Simulation summary

When tetragonal Y2SnTe (I41/amd) is calculated with r²SCAN+rVV10, the mean Bader charge (Y) is 1.68 e, the mean Bader charge (Sn) is -1.91 e and the mean Bader charge (Te) is -1.46 e.
When tetragonal MnFe3Ir12 (P4/mmm) is calculated with r2SCAN, the sizes of spin moments (with spin-orbit coupling, Mn) is 3.39 μB and the sizes of spin moments (with spin-orbit coupling, Fe) is 3.22 μB.
We ran r2SCAN on Cu6Zn3Al (P21/m) and found that its nearest neighbours (Cu–Al) is 2.51 Å, its nearest neighbours (Cu–Zn) is 2.52 Å and its nearest neighbours (Cu–Cu) is 2.54 Å.
We ran r2SCAN on BeCdGe2P4 (I-4) and found that its distance to the next valence band is 0.00 eV.
We ran r²SCAN+rVV10 on monoclinic RbAgYCl5 (C2/c) and found that its hole mass (at 2° from the normal to the bc plane) is 2.6 m_e, its hole mass (along b) is 3.5 m_e and its hole mass (at 2° from c) is 4.6 m_e.
We ran r²SCAN+rVV10 on rhombohedral Rb4SrBr6 (R-3c) and found that its electron effective mass is 0.38 m_e.
We ran r2SCAN on tetragonal NbPd6Cu (P4/mmm) and found that its nearest neighbours (Nb–Pd) is 2.74 Å, its nearest neighbours (Pd–Pd) is 2.74 Å and its nearest neighbours (Pd–Cu) is 2.75 Å.
When monoclinic K2SnS4 (C2/m) is calculated with r²SCAN+rVV10, the nearest neighbours (S–S) is 2.09 Å, the nearest neighbours (Sn–S) is 2.32 Å and the nearest neighbours (K–S) is 3.15 Å.
When rhombohedral Cs2LiMoCl6 (R-3m) is calculated with r²SCAN+U+rVV10, the magnetic moment is 0.00 μB/atom.
When monoclinic Ni3OF5 (P2/m) is calculated with r²SCAN+U, the field gradient Vzz (O) is 17.1 ×10²¹ V/m², the field gradient's asymmetry (O) is 0.12, the quadrupole coupling size (O) is 10.6 MHz and the highest NQR line (O) is 3.17 MHz.
We ran r2SCAN on rhombohedral CeZnN2 (R-3m) and found that its electron effective mass is 5.30 m_e.
We ran r²SCAN+rVV10 on triclinic C6H8O4 (P-1) and found that its electron density of states mass is 6.6 m_e, its effective density of conduction states at 300 K is 4.3e+20 per cm³, its distance to the next conduction band is 2.90 eV, its hole mass is 5.1 m_e, its hole density of states mass is 4.5 m_e and its effective density of valence states at 300 K is 2.4e+20 per cm³.